Calculated properties

rev-vdW-DF2 predicts that Sn substituting for one Si atom at a depth of 5.3 Å in Si-terminated ZrSi₂(021) (axes c < a < b) (remark: not fully relaxed) has a h_Sn above the clean-surface top atomic plane of -5.25 Å, a Sn displacement from the ideal lattice site of 0.03 Å, a closest tin–silicon contact distance of 2.72 Å, a closest tin–zirconium contact distance of 2.88 Å, an AIM atomic charge q_Sn of -0.28 e and a greatest distance moved by a host atom of 0.15 Å.